DFT results

1. InF3 in Pm-3m, on the lattice of ScF3: GGA-PBE (remark: doubtful) harmonic mean of the directional hole effective masses 0.865 m_0
2. KBiHf₂O₆ in #123: r²SCAN (remark: doubtful) harmonic mean of the directional hole effective masses 1.722 m_0